| Crystal | Symmetry | Functional | Mean atomic volume [A^3/atom] |
|---|---|---|---|
| Sc9Ni2Pd | #71 | BEEF-vdW | 20 |
| Cu2In4SbPTe4 | #21 | GGA-PBEsol | 30 |